Simulation summary

Crystal & Space group & Case & Theory & Remark & Result \\
\hline
Rh-Pt-Pd-Ga compound RhPtPd$_{2}$Ga$_{2}$ & - & (110) slab, ~7 Å thick, indexed on the ordered crystal's axes & GGA-PBEsol & - & density of states N(E) averaged over approximately E$_{F}$ ± 0.2 eV 0.599 states/eV per atom \\
NbCoGe (niobium cobalt germanide) & P6$_{3}$mc, No. 186 & - & LDA & doubtful: the average over energy may be far from the value at the Fermi level itself, and can even change the other way & density of states N(E) averaged over approximately E$_{F}$ ± 0.2 eV 0.266 states/eV per atom \\
Hf-Co-Zn compound Hf$_{5}$CoZn$_{4}$ & P4/mmm, No. 123 & (110) surface plane, thickness t = 6.8 Å & r2SCAN+rVV10 & - & density of states N(E) averaged over approximately E$_{F}$ ± 0.2 eV 0.879 states/eV per atom \\
Ir2Co & I4/mmm & (001) surface, 10.9 Å film & GGA-PBEsol & - & density of states N(E) averaged over approximately E$_{F}$ ± 0.2 eV 1.513 states/eV per atom; spin polarisation in the vicinity of the Fermi level -9.26 %; highest spin moment of any atom 1.065 μB \\
Sr-Mg-Zn compound Sr$_{2}$MgZn & P4/mmm, No. 123 & - & GGA-PBEsol & - & density of states N(E) averaged over approximately E$_{F}$ ± 0.2 eV 0.753 states/eV per atom; mean Fermi speed 4.294 10⁵ m/s \\
La-Ru-In compound LaRuIn$_{4}$ & - & (001) slab, around 15 Å in thickness, indices relative to the ordered structure's axes, outermost In exchanged for Ga & optB88-vdW & doubtful: the average over energy may be far from the value at the Fermi level itself, and can even change the other way & density of states N(E) averaged over approximately E$_{F}$ ± 0.2 eV 0.540 states/eV per atom \\
CoPt5 & P-62m & (10-10) surface, 4.1 Å film & HSE06 & - & density of states N(E) averaged over approximately E$_{F}$ ± 0.2 eV 0.510 states/eV per atom; spin polarisation in the vicinity of the Fermi level -22.68 %; highest spin moment of any atom 2.594 μB \\
Sc-Zn-Al compound Sc$_{6}$ZnAl$_{5}$ & Cmmm, No. 65 & (010) surface plane, thickness t = 14.2 Å & r2SCAN+D3(BJ) & - & density of states N(E) averaged over approximately E$_{F}$ ± 0.2 eV 0.489 states/eV per atom \\
Mg-La-Au-Zn compound Mg$_{2}$LaAu$_{4}$Zn & R-3m, No. 166 & (11-20) surface plane, thickness t = 9.0 Å & r²SCAN & - & density of states N(E) averaged over approximately E$_{F}$ ± 0.2 eV 0.546 states/eV per atom \\
La3Pt3P2 & Cmcm & (001) surface, 7.7 Å film & HSE06 & - & density of states N(E) averaged over approximately E$_{F}$ ± 0.2 eV 0.467 states/eV per atom \\
CaRhSb2 & P4/nmm & (101) surface, 7.9 Å film & WC & doubtful & density of states N(E) averaged over approximately E$_{F}$ ± 0.2 eV 0.262 states/eV per atom \\
Hf-Mn-Rh compound Hf$_{2}$MnRh & Fm-3m, No. 225 & (110) surface plane, thickness t = 4.5 Å & EV93 & - & density of states N(E) averaged over approximately E$_{F}$ ± 0.2 eV 1.152 states/eV per atom; spin polarisation in the vicinity of the Fermi level -46.15 %; highest spin moment of any atom 2.311 μB \\
FrPbSb (francium lead antimonide) & C2/m, No. 12 & - & HISS & - & density of states N(E) averaged over approximately E$_{F}$ ± 0.2 eV 0.092 states/eV per atom \\
Ta-Mo compound Ta$_{2}$Mo & I4/mmm, No. 139 & (110) surface plane, thickness t = 11.3 Å & rMS-RPBEl & - & density of states N(E) averaged over approximately E$_{F}$ ± 0.2 eV 0.873 states/eV per atom \\
Zr-Ni-Au-Al compound ZrNiAuAl & P-3m1, No. 164 & - & HSE06 & - & density of states N(E) averaged over approximately E$_{F}$ ± 0.2 eV 0.376 states/eV per atom \\
Y-Zn-Al compound Y$_{2}$ZnAl & P4/mmm, No. 123 & (110) surface plane, thickness t = 7.5 Å & WC & - & density of states N(E) averaged over approximately E$_{F}$ ± 0.2 eV 0.864 states/eV per atom \\
Ti-Au-Al compound TiAu$_{2}$Al & Fm-3m, No. 225 & - & MS-PBEl & - & density of states N(E) averaged over approximately E$_{F}$ ± 0.2 eV 0.426 states/eV per atom; mean Fermi speed 4.890 10⁵ m/s \\
Pd-Ag compound PdAg$_{2}$ & I4/mmm, No. 139 & (001) surface plane, thickness t = 11.8 Å & WC & - & density of states N(E) averaged over approximately E$_{F}$ ± 0.2 eV 0.366 states/eV per atom \\
Hf3Al2 & - & (100) film, about 11 Å thick & HSE06 & - & density of states N(E) averaged over approximately E$_{F}$ ± 0.2 eV 0.751 states/eV per atom \\
Ta-V-W compound TaV$_{5}$W$_{6}$ & Immm, No. 71 & (001) surface plane, thickness t = 19.6 Å & GGA-PBEsol & - & density of states N(E) averaged over approximately E$_{F}$ ± 0.2 eV 0.843 states/eV per atom \\
CoSeS & P3m1, No. 156 & isolated sheet, 2 layers thick & TM & - & density of states N(E) averaged over approximately E$_{F}$ ± 0.2 eV 0.632 states/eV per atom \\
Cu-Al compound Cu$_{3}$Al$_{4}$ & R3m, No. 160 & - & SCAN+rVV10 & - & density of states N(E) averaged over approximately E$_{F}$ ± 0.2 eV 0.327 states/eV per atom \\
Co3Zn2Ge2 & R-3m & (0001) surface, 6.4 Å film & r²SCAN & - & density of states N(E) averaged over approximately E$_{F}$ ± 0.2 eV 0.509 states/eV per atom \\
Nb-Au compound NbAu$_{2}$ & P6/mmm, No. 191 & - & TASK & - & density of states N(E) averaged over approximately E$_{F}$ ± 0.2 eV 0.258 states/eV per atom; mean Fermi speed 7.073 10⁵ m/s \\